DFT results

According to r²SCAN-D4//ωB97X-D3(BJ), dissociative ionization of gas-phase SnFBr3 by electron impact to give SnBr3⁺ + F + 2e⁻ (remark: not checked against measurements) has a thermochemical threshold energy at 0 K of 12.80 eV.

According to CCSD(T)//ωB97X-D3(BJ), the dissociative attachment of a free electron to TaF2Cl3 (gas phase, products TaF2Cl2⁻ and Cl) (remark: not checked against measurements) has a thermochemical threshold energy at 0 K of 1.90 eV.

According to B2GP-PLYP-D3(BJ)//ωB97X-D3(BJ), the gas-phase dissociative electron attachment e⁻ + SnH3Me → SnH3⁻ + CH3 (remark: not checked against measurements) has a thermochemical threshold energy at 0 K of 1.06 eV.

At the B2GP-PLYP-D3(BJ)//ωB97X-D3(BJ) level, ion-pair production in the gas phase (e + SiOFBr → SiOF⁺ + Br⁻ + e) (remark: not checked against measurements) shows a thermochemical threshold energy at 0 K of 10.42 eV.

According to PBE0-D3(BJ)//ωB97X-D3(BJ), the ionizing collision of an electron with a free CoBr2 molecule producing CoBr + Br⁺ + 2e (remark: not checked against measurements) has a thermochemical threshold energy at 0 K of 15.39 eV.

At the CCSD(T)//ωB97X-D3(BJ) level, dissociative ionization of gaseous ScCl3(CO) by electron impact to give ScCl3 + CO⁺ + 2 e⁻ (remark: not checked against measurements) shows a thermochemical threshold energy at 0 K of 14.73 eV.

According to ωB97M-V//ωB97X-D3(BJ), the gas-phase dissociative electron attachment e⁻ + Htriaz → triaz + H⁻ (parent molecule: 1,3-diisopropyltriazene, triaz: the neutral radical of the 1,3-diisopropyltriazenido ligand) (remark: not checked against measurements) has a thermochemical threshold energy at 0 K of 3.16 eV.

According to PBE0-D3(BJ)//ωB97X-D3(BJ), the gas-phase dissociative ionization e⁻ + GaMe2(OH) → GaMe(OH) + CH3⁺ + 2 e⁻ (remark: not checked against measurements) has a thermochemical threshold energy at 0 K of 13.06 eV.

At the ωB97M-V//ωB97X-D3(BJ) level, the gas-phase dissociative ionization e⁻ + SnH2(OMe) → SnH2⁺ (as loosely held pieces) + OCH3 + 2 e⁻ (remark: not checked against measurements) shows a thermochemical threshold energy at 0 K of 9.84 eV.

According to B2GP-PLYP-D3(BJ)//ωB97X-D3(BJ), the gas-phase dissociative electron attachment e⁻ + CHFClI → CHClI⁻ + F (remark: not checked against measurements) has a thermochemical threshold energy at 0 K of 2.86 eV.

At the PBE0-D3(BJ)//ωB97X-D3(BJ) level, the gas-phase dissociative ionization e⁻ + CrO2F2 → CrO2F + F⁺ + 2 e⁻ (remark: not checked against measurements; the double hybrid and the other functionals disagree) shows a thermochemical threshold energy at 0 K of 21.57 eV.

According to ωB97M-V//ωB97X-D3(BJ), the gas-phase ion-pair formation e⁻ + Ni(CO)2(NMe3) → Ni(CO)2⁻ + NMe3⁺ + e⁻ (remark: not checked against measurements; the double hybrid and the other functionals disagree) has a thermochemical threshold energy at 0 K of 8.24 eV.